Computed values

## Ba2AlNbO6 (barium aluminum niobate) [P63/mmc, no. 194]
r²SCAN results
bulk modulus B_0: 157 GPa

## Mg6Ni3CdZn2Sb3Te6 [P3m1]
r2SCAN+rVV10 results
bulk modulus B_0: 66 GPa